Computed values

PBEsol predicts that orthorhombic In3BP2As2 [Pmm2, no. 25] has a shear modulus (Hill average) of 27.15 GPa, a Young's modulus (Hill average) of 72.09 GPa, a Poisson's ratio (Hill average) of 0.328, a Vickers hardness (empirical estimate) of 4.099 GPa, a longitudinal speed of sound in a polycrystal of 4.504 km/s and a transverse speed of sound in a polycrystal of 2.280 km/s.
SevenNet-l3i5 (machine-learned potential) gives cubic cadmium(II) selenide [F-43m, no. 216] a shear modulus (Hill average) of 13.75 GPa, a Young's modulus (Hill average) of 37.40 GPa and an energy relative to the wurtzite structure of -6.40 meV/atom. In the lab, CdSe (F-43m) shows a Young's modulus of 53 GPa (film, on GaSb (211)B substrate, nanoindentation). In the lab, CdSe (P63mc) shows a shear modulus of 15.3 GPa.